First-principles data

Within HSE06, the (10-11) Nb3N2 surface [R-3c] (8.7-Å-thick slab) (remark: doubtful: it includes the strain energy of another functional's geometry) is found to have a surface energy of 2.49 J/m2.
The (11-20) surface of Ti4AuInC2 [P-6m2] (6.1 Å film) was studied in HSE06 (remark: doubtful: it includes the strain energy of another functional's geometry), where its surface energy equals 2.23 J/m2.
NbMoN2 [P63/mmc] was studied in PBEsol, where its theoretical band gap equals 0.00 eV.
the (0 1 0) Li3SbNi2O6 surface [C2/m] (13.4-Å-thick slab) was studied in SevenNet-0 (machine-learned potential), where its surface energy equals 1.02 J/m2.
Within SOGGA, the (0 0 1) Pd4Ag5 surface [I4/mmm] (6.0-Å-thick slab) (remark: doubtful: it includes the strain energy of another functional's geometry) is found to have a surface energy of 1.60 J/m2.
Sb on the As site (site 5 of 7) in In7GaPAs7 [P1] (site fraction 1/14) was studied in r2SCAN, where its lattice constant a equals 4.273 Å, its lattice constant b equals 7.407 Å, its lattice constant c equals 14.67 Å, its mean distance from the doped site to its 4 nearest neighbours equals 2.729 Å and its change in volume per atom equals 1.385 %.
the (10-10) Nb4V2Mo3 surface [P-3m1] (3.9-Å-thick slab) was studied in HSE06, where its density of states within about 0.2 eV of the Fermi level equals 1.009 states/eV per atom.
Ge on the As site in Sc3As2Se [C2/m] (site fraction 1/10) was studied in HSEsol, where its density of states within about 0.4 eV of the Fermi level equals 0.216 states/eV per atom.
Within PET-MAD-S 1.6 (machine-learned potential), Ca4Ag2CN [Amm2] is found to have a shear modulus (Hill average) of 23.82 GPa, a Young's modulus (Hill average) of 61.25 GPa, a highest zone-centre vibration of the computed cell of 453.5 cm⁻¹, an energy of mixing from Ca2AgN and Ca2AgC in the Cmcm structure of 1.762 meV/atom, a Poisson's ratio (Hill average) of 0.286 and a longitudinal speed of sound in a polycrystal of 4.486 km/s.
Within HSE06, the (10-11) surface of Pt3Cu2 [R-3m] (9.4 Å film) (remark: doubtful: it includes the strain energy of another functional's geometry) is found to have a surface energy of 2.06 J/m2.
Within PBEsol, a (100) slab of Fe7Ni3 (thickness ≈ 13 Å, indexed as {110} in the underlying cubic cell) is found to have a density of states within about 0.2 eV of the Fermi level of 1.175 states/eV per atom, a spin polarisation near the Fermi level of -31.60 % and a largest spin moment on one atom of 2.909 μB.
Pb substituting for Al (site 2 of 3) in GaAlP2 [C2] (1 in 9) was studied in r²SCAN+SOC (remark: doubtful: it includes the strain energy of another functional's geometry), where its substitution energy equals 2.96 eV.
Within PBEsol, the (110) surface of La5Cu4Zn [P4/mmm] (10.2 Å film) is found to have a density of states within about 0.2 eV of the Fermi level of 1.074 states/eV per atom.
Within MS0, the (0 1 0) Ag2SnSe3 surface [Fdd2] (12.8-Å-thick slab) is found to have an electron affinity of 4.79 eV.
the (0 0 1) CoPTe surface [P2_1/c] (11.5-Å-thick slab) was studied in HSE06, where its theoretical band gap equals 0.40 eV.
A neutral vacancy on the N sublattice (7-fold site) in Zr2TiNbN4 [P-6m2] (simulation box of 72 atoms) was studied in r2SCAN, where its mean outward shift of the defect site's first shell of neighbours equals 0.020 Å and its largest shift of a host atom equals 0.158 Å.